Computed values

Crystal  Symmetry  System  Functional  Result
Ga<sub>4</sub>AlP<sub>4</sub>Sb  Imm2  -2% (001) biaxial strain  MACE-MPA-0 (machine-learned potential)  strain energy 6.196 meV atom⁻¹; mean in-plane stress σ<sub>∥</sub> (positive = tensile) -2.226 GPa
ThTeF<sub>2</sub>  Pmmn  uniaxial [001] strain of -2.4%, laterally clamped  DFT (PBEsol)  strain energy 4.554 meV atom⁻¹; uniaxial stress σ (positive in tension) -3.270 GPa
mercury(II) molybdate  C2/c  +2.4% equibiaxial strain in (100), other strain components zero  r2SCAN meta-GGA  strain energy 6.708 meV atom⁻¹; mean in-plane stress σ<sub>∥</sub> (positive = tensile) 3.043 GPa
Be<sub>2</sub>Hg<sub>4</sub>TeSe<sub>5</sub>  Cm  -4.5% equibiaxial strain in (001), other strain components zero  r2SCAN meta-GGA  strain energy 45.76 meV atom⁻¹; mean in-plane stress σ<sub>∥</sub> (positive = tensile) -6.946 GPa
ZnTe  F-43m  -1.2% uniaxial strain along [001]  PET-OMat-S (machine-learned potential)  strain energy 0.334 meV atom⁻¹; uniaxial stress σ (positive in tension) -0.335 GPa
2H-molybdenum ditelluride  P6<sub>3</sub>/mmc  -1% (0001) biaxial strain  rev-vdW-DF2  strain energy 2.559 meV atom⁻¹; mean in-plane stress σ<sub>∥</sub> (positive = tensile) -1.563 GPa
BaAlGaB2O7  R3  +1.2% uniaxial strain along [11-20]  DFT (PBEsol)  strain energy 0.795 meV atom⁻¹; uniaxial stress σ (positive in tension) 1.430 GPa
GaAlPAs  R3m  -3% uniaxial strain along [0001]  rSCAN  strain energy 9.525 meV atom⁻¹; uniaxial stress σ (positive in tension) -4.663 GPa
Be<sub>6</sub>S<sub>5</sub>O  P31m  +1.6% equibiaxial strain in (0001), other strain components zero  mBEEF  strain energy 5.424 meV atom⁻¹; mean in-plane stress σ<sub>∥</sub> (positive = tensile) 4.262 GPa
γ-cesium lead triiodide  Pnma  uniaxial [100] strain of -1.6%  r²SCAN+rVV10  strain energy 0.456 meV atom⁻¹; uniaxial stress σ (positive in tension) -0.208 GPa
Zn4SSe2Te  Pmm2  +3.6% shear strain between [100] and [010]  DFT-LDA  strain energy 1.773 meV atom⁻¹; shear stress 0.716 GPa
theta-aluminum oxide  -  +2% (001) biaxial strain  DFT-LDA  strain energy 8.802 meV atom⁻¹; mean in-plane stress σ<sub>∥</sub> (positive = tensile) 7.936 GPa
K<sub>2</sub>HfCl<sub>2</sub>I<sub>4</sub>  C2/m  uniaxial [001] strain of -2.4%  DFT (PBEsol)  strain energy 1.472 meV atom⁻¹; uniaxial stress σ (positive in tension) -0.567 GPa
Cs<sub>2</sub>OsO<sub>2</sub>F<sub>4</sub>  C2/m  uniaxial [001] strain of +2.4%, laterally clamped  SevenNet-l3i5 (machine-learned potential)  strain energy 0.645 meV atom⁻¹; uniaxial stress σ (positive in tension) 0.402 GPa
GaBP2  R3m  +3% uniaxial strain along [1-100]  r²SCAN+D3(BJ)  strain energy 8.421 meV atom⁻¹; uniaxial stress σ (positive in tension) 5.667 GPa
V-Pd compound VPd<sub>2</sub>  Immm  uniaxial [001] strain of -2.4%, laterally clamped  MEAM (force field)  strain energy 9.606 meV atom⁻¹; uniaxial stress σ (positive in tension) -9.322 GPa
InGa<sub>2</sub>P<sub>2</sub>As  I-4m2  +2.4% (001) biaxial strain  DFT (PBEsol)  strain energy 8.118 meV atom⁻¹; mean in-plane stress σ<sub>∥</sub> (positive = tensile) 2.463 GPa
Pb<sub>3</sub>Sn<sub>2</sub>SeTe<sub>4</sub>  R-3m  +1.6% equibiaxial strain in (11-20), other strain components zero  PET-OMat-S (machine-learned potential)  strain energy 4.745 meV atom⁻¹; mean in-plane stress σ<sub>∥</sub> (positive = tensile) 1.360 GPa
zinc blende indium nitride  -  -1.6% (001) biaxial strain  DFT (PBEsol)  strain energy 3.593 meV atom⁻¹; mean in-plane stress σ<sub>∥</sub> (positive = tensile) -2.243 GPa
AgNCO  P2<sub>1</sub>/m  uniaxial [100] strain of -4.5%, laterally clamped  r²SCAN+D3(BJ)-ATM  strain energy 3.402 meV atom⁻¹; uniaxial stress σ (positive in tension) -1.861 GPa
Ba3Sn2O7  Cmmm  -1% biaxial strain in the (001) plane  DFT (PBEsol)  strain energy 1.718 meV atom⁻¹; mean in-plane stress σ<sub>∥</sub> (positive = tensile) -1.840 GPa
wurtzite gallium phosphide  -  uniaxial [11-20] strain of +1.6%  r2SCAN meta-GGA  strain energy 2.276 meV atom⁻¹; uniaxial stress σ (positive in tension) 2.359 GPa
InGa<sub>3</sub>P<sub>3</sub>Sb  R3m  +0.5% (0001) biaxial strain  SevenNet-0 (machine-learned potential)  strain energy 0.374 meV atom⁻¹; mean in-plane stress σ<sub>∥</sub> (positive = tensile) 0.483 GPa
ordered HgSe<sub>0.5</sub>Te<sub>0.5</sub>  P3m1  uniaxial [1-100] strain of +2.25%  rev-vdW-DF2  strain energy 1.278 meV atom⁻¹; uniaxial stress σ (positive in tension) 0.628 GPa
iron monoboride  Cmcm  +1.2% (001) biaxial strain  MACE-MPA-0 (machine-learned potential)  strain energy 2.403 meV atom⁻¹; mean in-plane stress σ<sub>∥</sub> (positive = tensile) 4.145 GPa
ZrNi2Si2  I4/mmm  +0.75% uniaxial strain along [001]  PET-OMAD-S (machine-learned potential)  strain energy 0.222 meV atom⁻¹; uniaxial stress σ (positive in tension) 0.868 GPa
Mg5S3SeTe  Imm2  +4.5% shear strain between [100] and [010]  MS0  strain energy 2.114 meV atom⁻¹; shear stress 0.595 GPa
ordered Cd<sub>0.25</sub>Hg<sub>0.75</sub>O  Pm  -1% (010) biaxial strain  DFT-LDA  strain energy 1.530 meV atom⁻¹; mean in-plane stress σ<sub>∥</sub> (positive = tensile) -1.718 GPa
germanium disulfide  P3<sub>1</sub>21  +0.75% (0001) biaxial strain  DFT (PBEsol)  strain energy 0.466 meV atom⁻¹; mean in-plane stress σ<sub>∥</sub> (positive = tensile) 0.433 GPa
silver tetracyanoborate  P-43m  uniaxial [111] strain of +2.25%  PET-MAD-S 1.6+D3(BJ) (machine-learned potential)  strain energy 0.472 meV atom⁻¹; uniaxial stress σ (positive in tension) 0.319 GPa
cadmium indium tin oxide (CdIn<sub>2</sub>SnO<sub>6</sub>)  R3  uniaxial [1-100] strain of +3%, laterally clamped  DFT-LDA  strain energy 9.565 meV atom⁻¹; uniaxial stress σ (positive in tension) 7.899 GPa
kawazulite (Bi<sub>2</sub>Te<sub>2</sub>Se)  -  shear strain of +5.4% between the [11-20] and [1-100] directions  GFN1-xTB (tight binding)  strain energy 6.794 meV atom⁻¹; shear stress 1.402 GPa